DFT results

Ru(acac)3 adsorbed on Ru(0001) precovered with 5.7 NH per nm², 1.59 nm² cell, acac: acetylacetonate
functional: rev-vdW-DF2
adsorbate net charge from Bader charge analysis: -1.30 e
work-function difference between the surface with and without the adsorbate: -0.33 eV